When the point defect Zn_Al in zinc-blende AlP (1 of 16 replaced) is calculated with DFT-r2SCAN (remark: doubtful: it includes the strain energy of another functional's geometry), the substitution energy is 1.79 eV.